DFT results

Within r²SCAN+rVV10, a free-standing (011) film of 3 cation layers cut from polar orthorhombic (Pmn21) HfO2 (indexed on a 3.4 × 5.1 × 3.8 Å cell, bare, faces named by its polarization as cut) (remark: not checked against measurements) is found to have a total energy of the corresponding bulk phase relative to the bulk m-phase (P21/c) of 109.9 meV per cation.